orthorhombic LiNaPdSe₂ (Cmc2₁) was studied in r²SCAN shifted to the HSE06 gap, where its refractive index at long wavelengths equals 2.81, its electronic permittivity equals 7.90, its refractive index at 589 nm equals 3.92, its birefringence at long wavelengths equals 0.676, its birefringence at 589 nm equals 1.511 and its onset of direct absorption at 1 per μm equals 2.08 eV.